{"formula": "Cr3 Se8 Sn2", "sg": "C2/m, monoclinic", "xc": "DFT (r2SCAN)", "remark": "may be too low, without LO-TO splitting", "maximum phonon frequency [cm^-1]": 278}
{"formula": "melanothallite (Cu₂OCl₂)", "xc": "DFT (r2SCAN)", "maximum phonon frequency [cm^-1]": 577, "highest Γ-point LO phonon wavenumber [cm^-1]": 577, "mean vibrational frequency [cm^-1]": 237, "Θ_D from the first moment of the phonon DOS [K]": 455, "maximum phonon gap width Δω_max [cm^-1]": 57, "zero-point vibrational energy (ZPVE) [meV atom⁻¹]": 44.1}
{"formula": "SrTiO3", "sg": "P21/m", "experiment": "SrTiO3 (Pm-3m): Debye temperature 433 K (oxygen-deficient, n-type)", "xc": "DFT (r2SCAN)", "maximum phonon frequency [cm^-1]": 903, "highest Γ-point LO phonon wavenumber [cm^-1]": 903, "mean vibrational frequency [cm^-1]": 348, "Θ_D from the first moment of the phonon DOS [K]": 668, "maximum phonon gap width Δω_max [cm^-1]": 0, "zero-point vibrational energy (ZPVE) [meV atom⁻¹]": 64.8}
{"formula": "Sr2FeGaO5", "sg": "Cmc21", "xc": "r²SCAN+U", "maximum phonon frequency [cm^-1]": 695, "highest Γ-point LO phonon wavenumber [cm^-1]": 693, "mean vibrational frequency [cm^-1]": 307, "Θ_D from the first moment of the phonon DOS [K]": 588, "maximum phonon gap width Δω_max [cm^-1]": 0, "zero-point vibrational energy (ZPVE) [meV atom⁻¹]": 57.0}
{"formula": "tristrontium dinitride (Sr₃N₂)", "sg": "R-3, rhombohedral", "xc": "DFT (r2SCAN)", "remark": "may be too low, without LO-TO splitting", "maximum phonon frequency [cm^-1]": 431}
{"formula": "Ca1 Lu2 O4", "sg": "Fd-3m, cubic", "xc": "DFT (r2SCAN)", "maximum phonon frequency [cm^-1]": 590, "mean vibrational frequency [cm^-1]": 304, "Θ_D from the first moment of the phonon DOS [K]": 584, "maximum phonon gap width Δω_max [cm^-1]": 56, "zero-point vibrational energy (ZPVE) [meV atom⁻¹]": 56.6, "gravimetric heat capacity at constant volume (298 K) [kJ/(kg K)]": 0.314}
{"formula": "Cu2ScInO4", "sg": "P-3m1", "xc": "DFT (r2SCAN)", "maximum phonon frequency [cm^-1]": 737, "mean vibrational frequency [cm^-1]": 323, "Θ_D from the first moment of the phonon DOS [K]": 619, "maximum phonon gap width Δω_max [cm^-1]": 75, "zero-point vibrational energy (ZPVE) [meV atom⁻¹]": 60.0, "gravimetric heat capacity at constant volume (298 K) [kJ/(kg K)]": 0.451}
{"formula": "Cu1 Gd3 S7 Sn1", "sg": "P6₃, hexagonal", "xc": "DFT (r2SCAN)", "maximum phonon frequency [cm^-1]": 390, "highest Γ-point LO phonon wavenumber [cm^-1]": 390, "mean vibrational frequency [cm^-1]": 189, "Θ_D from the first moment of the phonon DOS [K]": 362, "maximum phonon gap width Δω_max [cm^-1]": 22, "zero-point vibrational energy (ZPVE) [meV atom⁻¹]": 35.1}
{"formula": "Cu2 O7 Sr4", "sg": "P2₁/c, monoclinic", "xc": "DFT (r2SCAN)", "maximum phonon frequency [cm^-1]": 701, "highest Γ-point LO phonon wavenumber [cm^-1]": 701, "mean vibrational frequency [cm^-1]": 286, "Θ_D from the first moment of the phonon DOS [K]": 548, "maximum phonon gap width Δω_max [cm^-1]": 18, "zero-point vibrational energy (ZPVE) [meV atom⁻¹]": 53.2}
{"formula": "bismuth copper selenium oxide (BiCuOSe)", "sg": "P4/nmm, tetragonal", "experiment": "Debye temperature 243 K (from elastic constants)", "xc": "DFT (r2SCAN)", "maximum phonon frequency [cm^-1]": 495, "highest Γ-point LO phonon wavenumber [cm^-1]": 494, "mean vibrational frequency [cm^-1]": 165, "Θ_D from the first moment of the phonon DOS [K]": 316, "maximum phonon gap width Δω_max [cm^-1]": 43, "zero-point vibrational energy (ZPVE) [meV atom⁻¹]": 30.6}
{"formula": "Ba5 Ca1 Te6", "sg": "C2/m, monoclinic", "xc": "r²SCAN+rVV10", "maximum phonon frequency [cm^-1]": 162, "highest Γ-point LO phonon wavenumber [cm^-1]": 162, "mean vibrational frequency [cm^-1]": 87, "Θ_D from the first moment of the phonon DOS [K]": 167, "maximum phonon gap width Δω_max [cm^-1]": 0, "zero-point vibrational energy (ZPVE) [meV atom⁻¹]": 16.2}
{"formula": "S1 Sc4 Te5", "sg": "C2/m, monoclinic", "xc": "r²SCAN+rVV10", "maximum phonon frequency [cm^-1]": 281, "mean vibrational frequency [cm^-1]": 143, "Θ_D from the first moment of the phonon DOS [K]": 274, "maximum phonon gap width Δω_max [cm^-1]": 0, "zero-point vibrational energy (ZPVE) [meV atom⁻¹]": 26.5, "gravimetric heat capacity at constant volume (298 K) [kJ/(kg K)]": 0.280}
{"formula": "O2 Rb1 Sm1", "sg": "R-3m, rhombohedral", "xc": "DFT (r2SCAN)", "maximum phonon frequency [cm^-1]": 498, "highest Γ-point LO phonon wavenumber [cm^-1]": 491, "mean vibrational frequency [cm^-1]": 227, "Θ_D from the first moment of the phonon DOS [K]": 435, "maximum phonon gap width Δω_max [cm^-1]": 17, "zero-point vibrational energy (ZPVE) [meV atom⁻¹]": 42.1}
{"formula": "Ag6 O4 Sr1", "sg": "Pnna, orthorhombic", "xc": "DFT (r2SCAN)", "maximum phonon frequency [cm^-1]": 536, "mean vibrational frequency [cm^-1]": 201, "Θ_D from the first moment of the phonon DOS [K]": 386, "maximum phonon gap width Δω_max [cm^-1]": 73, "zero-point vibrational energy (ZPVE) [meV atom⁻¹]": 37.4, "gravimetric heat capacity at constant volume (298 K) [kJ/(kg K)]": 0.307}
{"formula": "Al1 In1 S2", "sg": "C2/m, monoclinic", "xc": "r²SCAN+rVV10", "remark": "may be too low, without LO-TO splitting", "maximum phonon frequency [cm^-1]": 542}
{"formula": "Cr2 In1 Mn1 O6", "sg": "P1, triclinic", "xc": "r²SCAN+U", "maximum phonon frequency [cm^-1]": 687, "highest Γ-point LO phonon wavenumber [cm^-1]": 685, "mean vibrational frequency [cm^-1]": 382, "Θ_D from the first moment of the phonon DOS [K]": 732, "maximum phonon gap width Δω_max [cm^-1]": 12, "zero-point vibrational energy (ZPVE) [meV atom⁻¹]": 71.0}
{"formula": "Cr1 Ge1 Mn2 S6", "sg": "R3, rhombohedral", "xc": "DFT (r2SCAN)", "maximum phonon frequency [cm^-1]": 325, "mean vibrational frequency [cm^-1]": 209, "Θ_D from the first moment of the phonon DOS [K]": 402, "maximum phonon gap width Δω_max [cm^-1]": 0, "zero-point vibrational energy (ZPVE) [meV atom⁻¹]": 39.0, "gravimetric heat capacity at constant volume (298 K) [kJ/(kg K)]": 0.532}
{"formula": "Cu1 F6 Pt1", "sg": "P-1, triclinic", "xc": "DFT (r2SCAN)", "maximum phonon frequency [cm^-1]": 632, "highest Γ-point LO phonon wavenumber [cm^-1]": 632, "mean vibrational frequency [cm^-1]": 299, "Θ_D from the first moment of the phonon DOS [K]": 574, "maximum phonon gap width Δω_max [cm^-1]": 90, "zero-point vibrational energy (ZPVE) [meV atom⁻¹]": 55.6}
{"formula": "holmia (Ho₂O₃)", "sg": "Ia-3, cubic", "experiment": "Debye temperature 376.9 K (Mn2O3 type, polycrystal, 298 K, from elastic constants)", "xc": "DFT (r2SCAN)", "maximum phonon frequency [cm^-1]": 615, "highest Γ-point LO phonon wavenumber [cm^-1]": 613, "mean vibrational frequency [cm^-1]": 309, "Θ_D from the first moment of the phonon DOS [K]": 594, "maximum phonon gap width Δω_max [cm^-1]": 53, "zero-point vibrational energy (ZPVE) [meV atom⁻¹]": 57.5}
{"formula": "LiAsF₆·H₂O", "sg": "Imma, orthorhombic", "xc": "DFT (r2SCAN)", "maximum phonon frequency [cm^-1]": 3751, "highest Γ-point LO phonon wavenumber [cm^-1]": 3751, "mean vibrational frequency [cm^-1]": 596, "Θ_D from the first moment of the phonon DOS [K]": 1144, "maximum phonon gap width Δω_max [cm^-1]": 2015, "zero-point vibrational energy (ZPVE) [meV atom⁻¹]": 110.9}
{"formula": "Ga5 La3 O14 Pd1", "sg": "P321, trigonal", "xc": "DFT (r2SCAN)", "remark": "has imaginary modes", "maximum phonon frequency [cm^-1]": 764}
{"formula": "sodium tetrachlorogallate (NaGaCl₄)", "sg": "P2₁2₁2₁, orthorhombic", "xc": "r²SCAN+rVV10", "maximum phonon frequency [cm^-1]": 399, "highest Γ-point LO phonon wavenumber [cm^-1]": 399, "mean vibrational frequency [cm^-1]": 167, "Θ_D from the first moment of the phonon DOS [K]": 320, "maximum phonon gap width Δω_max [cm^-1]": 127, "zero-point vibrational energy (ZPVE) [meV atom⁻¹]": 31.0}
{"formula": "Ba2MgH6", "sg": "P-3m1", "xc": "DFT (r2SCAN)", "maximum phonon frequency [cm^-1]": 1245, "mean vibrational frequency [cm^-1]": 597, "Θ_D from the first moment of the phonon DOS [K]": 1145, "maximum phonon gap width Δω_max [cm^-1]": 157, "zero-point vibrational energy (ZPVE) [meV atom⁻¹]": 111.0, "gravimetric heat capacity at constant volume (298 K) [kJ/(kg K)]": 0.398}
{"formula": "Fe1 O6 Sr3 Y1", "sg": "R-3c, rhombohedral", "xc": "r²SCAN+U", "maximum phonon frequency [cm^-1]": 579, "mean vibrational frequency [cm^-1]": 276, "Θ_D from the first moment of the phonon DOS [K]": 530, "maximum phonon gap width Δω_max [cm^-1]": 0, "zero-point vibrational energy (ZPVE) [meV atom⁻¹]": 51.4, "gravimetric heat capacity at constant volume (298 K) [kJ/(kg K)]": 0.461}